DFT results

HSE06 gives the (1 0 0) surface plane of alpha-ThCl4 (12.9 Å thick film) a calculated energy band gap of 5.53 eV. DD-r2SCANH predicts that a neutral Cu-site vacancy (V(Cu)) in CuK3C4N4 (R3c) (48 atoms per supercell) has a calculated largest Eg near the Fermi energy of 3.304 eV, a calculated electronic gap between occupied and empty levels of 3.266 eV, a net spin magnetisation per cell of 1 μB and a max. atomic spin moment ms of 0.795 μB. HSE06 gives the (1 0 0) surface plane of SnNi6Se2 (I4mm) (5.5 Å thick film) a work function Φ of 4.68 eV. r2SCAN gives AgCu9 (Pmmm) an average DOS within approximately ±0.2 eV of the Fermi level of 0.278 states/eV per atom. PBEsol predicts that CaAgAsO4 (I-4) (remark: without LO-TO splitting) has a maximum zone-center phonon frequency (no LO-TO splitting) of 787 1/cm. r2SCAN+rVV10 predicts that Cr31Sb (I-4m2) has an average DOS within approximately ±0.4 eV of the Fermi level of 0.773 states/eV per atom. LDA predicts that Sn substituting for Ga (Sn(Ga)) (next to 1 As, 2 P and 1 Sb) in Ga3PAsSb (Pmn2_1) (1/12 substitution) (remark: doubtful: it includes the strain energy of another functional's geometry) has a substitution energy E_sub of 1.10 eV. r2SCAN gives a neutral Mg vacancy in MgPb2S2Se (I4/mmm) (30-atom cell) an average outward relaxation of the first-neighbor shell around the defect of 0.319 Å and a largest displacement magnitude among host-lattice atoms of 0.638 Å. PBEsol gives the (110) surface of La3AuGa2 (P4/mmm) (7.9 Å film) a surface energy per unit area of 0.93 J m⁻². HSE06 gives a neutral Ru-site vacancy (V(Ru)) (site 2 of 3) in Ru3TiP2 (Pmc2_1) (24-atom cell, μi = μi(pure element)) (remark: doubtful: it includes the strain energy of another functional's geometry) a ΔEf of 2.88 eV. PET-OMat-S (machine-learned potential) predicts that the (010) surface of Mn2Co3Si (Cmmm) (11.9 Å film) has a surface energy per unit area of 2.05 J m⁻². LDA gives TaHf2S4Se2 (P-3m1) an average DOS within approximately ±0.4 eV of the Fermi level of 0.258 states/eV per atom. r2SCAN gives a neutral Hf-site vacancy (V(Hf)) in HfInAgS4 (Imma) (56 atoms per supercell) an average outward relaxation of the first-neighbor shell around the defect of 0.093 Å and a largest displacement magnitude among host-lattice atoms of 0.198 Å. r2SCAN gives a neutral H interstitial (H(i)) in HfIn2MgO6 (R3) (40-atom cell, μi = μi(pure element)) a ΔEf of 1.80 eV. rVV10 gives ZrTl2Br6 (R-3) a CBM effective mass of 1.58 mₑ. MS1 predicts that a neutral Mg-on-Ti antisite defect (Mg(Ti)) in Cu4TiMg (P4/mmm) (24 atoms per supercell) has an average DOS within approximately ±0.4 eV of the Fermi level of 0.448 states/eV per atom, a spin polarisation near the Fermi level of 8.71 % and a max. atomic spin moment ms of 0.529 μB.